DFT results

When Rh(CH₂CHCH)(CO)₂* on Rh(100) is calculated with RPBE//rev-vdW-DF2 (remark: the same calculation in rev-vdW-DF2 missed its lab check), the formation energy (against Rh(s), CH4(g), H2O(g) and H2(g)) is 6.24 eV.
When an O vacancy near the interfaces of HfO₂ over SiO₂ on Si(110) (0.2 Å into the amorphous SiO2 from interface 1, the upper (110) face of Si against SiO2, at a site bonded to 2 Si, Fermi level at the VBM of Si, against O2 molecules) is calculated with HSE06 hybrid DFT (remark: one site in one model; not checked against measurements), the formation energy (charge +1) is 6.73 eV, the formation energy (charge 0) is 4.28 eV and the formation energy (charge -1) is 7.35 eV.
We ran DD-PBE0 on interstitial O in amorphous In-Ga-Zn oxide (In:Ga:Zn = 5:1:3) (at a site where it rests at charge 0 as a peroxide ion, with O bonded to Zn at 1.97 Å, In at 2.35 Å, and O bonded to In at 2.11 Å, In at 2.16 Å, Fermi level at the conduction band minimum, against ½O2) (remark: a learned potential made the glass; not checked against measurements, and a related check on crystals missed; one site in one model) and found that its formation energy (charge -2) is -0.85 eV.
When OH adsorbed on Al/Rh-terminated RhAl(110) precovered with 6.9 Al(CH3) per nm² (1.01 nm² cell) is calculated with r2SCAN+rVV10//rev-vdW-DF2 (remark: the same calculation in rev-vdW-DF2 missed its lab check on clean surfaces; the surface itself rearranges; the layer rearranges into a higher form than its reference, and a lower one may exist; an adsorbed state may be short-lived), the formation energy (against H2O(g) and H2(g)) is 0.08 eV and the change in adsorption energy from the clean surface (positive if weaker) is 0.84 eV.
We ran HSE06 hybrid DFT on oxygen interstitial close to the amorphous HfO₂/amorphous In₂O₃ interface (6.8 Å into amorphous In₂O₃ from interface 1, bonded to 1 In + 2 O at charge +2 and to 4 In at charge -2, EF at the VBM of amorphous In₂O₃, vs O₂ molecules) (remark: one site in one model; includes a wider rearrangement of the stack; its depth differs with its charge; not checked against measurements) and found that its formation energy (charge -2) is 5.18 eV.
We ran HSE06 hybrid DFT on indium interstitial close to the amorphous HfO₂/amorphous In₃GaZn₂O₈ interface (5.3 Å into the amorphous HfO2 from interface 1, bonded to 6 O at charge +3, bonded to 1 Hf + 4 O at charge +1, Fermi level at the VBM of amorphous In3GaZn2O8, against tetragonal In) (remark: one site in one model; includes a wider rearrangement of the stack; the defect moves or rebonds away from this site; not converged with the cell's size; a hybrid's energy for a metal is a doubtful reference; not checked against measurements) and found that its formation energy (charge +2) is -1.10 eV and its formation energy (charge +1) is 1.01 eV.
We ran rev-vdW-DF2 on SiHCl₂ on Ni/Si-terminated NiSi(111) with 2.6 preadsorbed PF₃ per nm² (slab area 1.16 × 10⁻¹⁴ cm² per cell) (remark: this method missed its lab check on clean surfaces) and found that its formation energy (against HCl(g), SiH4(g) and H2(g)) is -2.51 eV and its change in adsorption energy from the clean surface (positive if weaker) is 0.15 eV.
When OH adsorbed on Ir(111) precovered with 1.9 acac per nm² (1.61 nm² cell, acac: acetylacetonate) is calculated with optB88-vdW//rev-vdW-DF2 (remark: the same calculation in rev-vdW-DF2 missed its lab check on clean surfaces), the formation energy (against H2O(g) and H2(g)) is -0.04 eV.